Calculated properties

Within HSE06 + spin-orbit coupling, the Ge–Si$_{1-x}$Ge$_{x}$ (x = 0.6875) heterointerface on a (001) Si$_{0.75}$Ge$_{0.25}$ substrate is found to have a conduction band step from Ge to Si$_{0.3125}$Ge$_{0.6875}$ of -0.146 eV, a valence band step from Si$_{0.3125}$Ge$_{0.6875}$ to Ge of 0.334 eV, a calculated bandgap of Ge of 0.583 eV and a calculated bandgap of Si$_{0.3125}$Ge$_{0.6875}$ of 0.771 eV.
the RuAl (111) (Pm$\bar{3}$m)/BaF$_{2}$ (111) (Fm$\bar{3}$m) contact was studied in r2SCAN+rVV10 with HSE06 band edges (remark: this method failed a lab check: a barrier's change between two metals on one substrate), where its n-type SBH equals 2.94 eV and its p-type SBH equals 5.89 eV.
Ge (100) contacted by Sr was studied in r2SCAN with HSE06 band edges, where its n-type SBH equals 0.107 eV and its p-type SBH equals 0.546 eV.
Within r2SCAN+rVV10, YSe (100) (Fm$\bar{3}$m) with a V (100) (Im$\bar{3}$m) overlayer is found to have an ideal work of separation (W$_{sep}$) of 1.95 J/m2, a shortest interfacial contact distance of 2.75 Å and a contact potential difference Φ(V) − Φ(YSe) of 1.56 eV.
Within r2SCAN+rVV10, In (110) (I4/mmm) with a ScSe (100) (Fm$\bar{3}$m) overlayer is found to have an ideal work of separation (W$_{sep}$) of 0.761 J/m2, a shortest interfacial contact distance of 3.05 Å and a contact potential difference Φ(ScSe) − Φ(In) of -0.596 eV.
Within r2SCAN+rVV10, CuGaTe$_{2}$ (110) (I$\bar{4}$2d) with an ErSb (100) (Fm$\bar{3}$m) overlayer (remark: this method failed a lab check: work of separation) is found to have an ideal work of separation (W$_{sep}$) of 0.518 J/m2.
Within r2SCAN+rVV10 with HSE06 band edges, Pn-3m SiC2N4(100) on Pnma Ca2Ge(100) is found to have a valence band step from Ca$_{2}$Ge to SiC$_{2}$N$_{4}$ of -4.12 eV and a conduction band step from Ca$_{2}$Ge to SiC$_{2}$N$_{4}$ of 0.750 eV.
Within r2SCAN+rVV10, I41/amd Sn(101) on P63/mmc Cd(0001) is found to have an ideal work of separation (W$_{sep}$) of 0.853 J/m2, a shortest interfacial contact distance of 3.00 Å and a contact potential difference Φ(Sn) − Φ(Cd) of 0.297 eV.
Within r2SCAN+rVV10 with HSE06 band edges, the Ag (111) (Fm$\bar{3}$m)/Ca$_{3}$VN$_{3}$ (010) (Cmcm) contact (remark: this method failed a lab check: a barrier's change between two metals on one substrate) is found to have an n-type SBH of 1.32 eV and a p-type SBH of 0.587 eV.
Within r2SCAN+rVV10, SrZnO$_{2}$ (001) (Pnma) with an Al (111) (Fm$\bar{3}$m) overlayer (remark: this method failed a lab check: work of separation) is found to have an ideal work of separation (W$_{sep}$) of 1.55 J/m2.
Fm-3m Ir(110) on I-42d CuAlS2(110) was studied in r2SCAN+rVV10 with HSE06 band edges (remark: this method failed a lab check: a barrier's change between two metals on one substrate), where its n-type SBH equals 1.55 eV and its p-type SBH equals 1.58 eV.
the Ge–Si$_{1-x}$Ge$_{x}$ (x = 0.71875) heterointerface on a (001) Ge substrate was studied in HSE06 + spin-orbit coupling, where its conduction band step from Ge to Si$_{0.28125}$Ge$_{0.71875}$ equals -0.114 eV, its valence band step from Si$_{0.28125}$Ge$_{0.71875}$ to Ge equals 0.172 eV, its calculated bandgap of Ge equals 0.716 eV and its calculated bandgap of Si$_{0.28125}$Ge$_{0.71875}$ equals 0.774 eV.
Au (100) (Fm$\bar{3}$m) with a PaAs (100) (Fm$\bar{3}$m) overlayer was studied in r2SCAN+rVV10, where its ideal work of separation (W$_{sep}$) equals 2.26 J/m2, its shortest interfacial contact distance equals 3.13 Å and its contact potential difference Φ(PaAs) − Φ(Au) equals -1.90 eV.
GeO$_{2}$ (10$\bar{1}$1) (P3$_{1}$21) with a Mo$_{5}$Si$_{3}$ (110) (I4/mcm) overlayer was studied in r2SCAN+rVV10, where its shortest interfacial contact distance equals 2.20 Å and its dipole potential step across the interface equals -0.0802 eV.
Within r2SCAN+rVV10, AlGaAs$_{2}$ (100) (P$\bar{4}$m2) [zincblende (110)] with a Cu (111) (Fm$\bar{3}$m) overlayer, fit 3 is found to have a shortest interfacial contact distance of 2.35 Å and a dipole potential step across the interface of 0.267 eV.
Within r2SCAN+rVV10, BeO$_{2}$H$_{2}$ (001) (P2$_{1}$2$_{1}$2$_{1}$) with an Al (100) (Fm$\bar{3}$m) overlayer is found to have a shortest interfacial contact distance of 1.93 Å and a dipole potential step across the interface of 1.70 eV.